Calculated properties

formula & system & functional & remark & result \\
\hline
Y atom dissolved interstitially in amorphous W$_4$N & relaxed from the largest voids, site-averaged & DFT (r2SCAN) & this method missed its lab check; a learned potential made the glass; single hops understate the barrier to diffusion & single-hop diffusion barrier, easiest hop 2.59 eV; saddle-point solution energy of the lowest-barrier hop vs. bulk Y 2.91 eV \\
bare Ru(0001) & band of the C-C stretch of CH bonded to two C and Ru (mixed with the bend of CH bonded to two C and Ru; the highest in wavenumber of 4 such; 2 modes per cell) at the reacting site after the step aniline → NHPh* + H* (aniline dissociates at a bond to H), 1.0 nm² cell & r²SCAN+rVV10 & not checked against measurements; the product may have lower forms & absolute IR intensity A per cell (E-field perpendicular to the surface) 1.5 km/mol \\
gaseous PH2(OEt) & name: ethoxyphosphine & G0W0@ωB97X-D3(BJ)//ωB97X-D3(BJ) & - & vertical ionization energy from occupied level 7 (counted from the HOMO, degenerate levels as one) 14.8 eV; vertical ionization energy from occupied level 8 (counted from the HOMO, degenerate levels as one) 16.6 eV; vertical ionization energy from occupied level 9 (counted from the HOMO, degenerate levels as one) 16.8 eV \\
first saddle point on the pathway for aqueous-phase Si–N cleavage by H$_3$PO$_4$ in a Si(OH)$_3$–NHSiH$_3$ cluster representing silicon nitride & 6 further explicit waters, etchant at 1 mol/L, associative path; at this point: Si-O forms & B3LYP-D4/C-PCM & - & Si–N(leaving group) distance 1.862 Å; modulus of the imaginary frequency ω$_i$ 138 cm-1; silicon–oxygen separation along the forming bond 2.364 Å; angle between the incoming and leaving groups at the reaction center 175 degrees \\
gaseous SiH2(tBu) & name: (tert-butyl)dihydridosilicon & binary-encounter-Bethe (BEB) theory on G0W0 levels//ωB97X-D3(BJ) & not checked against measurements & total EI cross section (10 eV) 0.294 Å²; total EI cross section (12 eV) 0.799 Å²; total EI cross section (15 eV) 2.56 Å²; total EI cross section (20 eV) 6.45 Å²; total EI cross section (30 eV) 11.8 Å²; total EI cross section (50 eV) 15.7 Å² \\
Zn2SnO4 (P4122) with Sb on 6.25% of the Sn sites (7.7×10²⁰ cm⁻³) & periodic array of neutral dopants, at the undoped r2SCAN lattice, no spin-orbit coupling & TASK on r²SCAN geometries & not checked against measurements & Fermi level relative to the conduction band minimum 0.865 eV \\
interstitial H in amorphous In-Ga-Sn-Zn oxide (In:Ga:Sn:Zn = 2:1:1:2) & independent structural model 1 with 145 atoms & DD-PBE0 + transition-state theory with r²SCAN prefactors & a learned potential made the glass; the activation energy is too high, to judge by measurements on In-Ga-Zn oxides & log10 D (cm²/s) at 100 °C, q = +1 -19.5; log10 D (cm²/s) at 200 °C, q = +1 -15.6; log10 D (cm²/s) at 300 °C, q = +1 -13.1; log10 D (cm²/s) at 400 °C, q = +1 -11.3 \\
amorphous gallium-zinc oxide (1:1 Ga:Zn) & O atom (bonded to 1 Ga and 2 Zn; 2.52 Å from the defect) at interstitial H (charge -1; as H on metal; nearest metals Ga at 1.6 Å, Zn at 2.2 Å, Ga at 2.5 Å, Zn at 2.9 Å and Zn at 3.0 Å) & DFT (r2SCAN) & such values missed their lab check; a learned potential made the glass; usually not the lowest form at this charge & ¹⁷O quadrupole coupling constant (C_Q) -3.62 MHz; quadrupolar asymmetry 0.85 \\